Calculated properties

1. FeB-type HfSi (100) (space group Pnma), d_slab = 3.4 Å: GGA-PBE (remark: doubtful: it includes the strain energy of another functional's geometry) surface energy 2.39 J/m2
2. RuPt (11-20) (space group P-6m2), d_slab = 8.2 Å: GGA-PBEsol surface energy 2.71 J/m2
3. RhPt (space group P4/mmm), neutral B interstitial, 32-atom cell: GGA-PBE density of states within about 0.4 eV of the Fermi level 1.569 states/eV per atom
4. ordered In0.5Ga0.5S0.75Se0.25 (space group P3m1), Zn-on-In substitution (Zn(In)) (next to 1 In and 3 Se), +1.5% biaxial strain in the (0001) plane, 1/8 doping: PBE+D3(BJ) lattice constant a 3.821 Å, lattice constant c 15.55 Å, mean distance from the doped site to its 4 nearest neighbours 2.487 Å, change in volume per atom -2.401 %
5. Bi5SbTe9 (space group Cm): HSE06@PBE calculated widest gap near the Fermi level 0.496 eV, calculated gap between filled and empty levels 0.496 eV
6. ordered Hf0.8Zr0.2Se2 (space group C2/m), two-dimensional structure, 2-layer: PBE+D3(BJ) cleavage energy 0.45 J/m2
7. K3Na3B2S6 (space group P-1), neutral Na vacancy (8-fold site), 28-atom cell: GGA-PBEsol mean outward shift of the defect site's first shell of neighbours 0.088 Å, largest shift of a host atom 0.576 Å
8. BaPtSi3 (space group I4mm), (100) surface, 8.8 Å film: r2SCAN meta-GGA (remark: doubtful: it includes the strain energy of another functional's geometry) surface energy 0.84 J/m2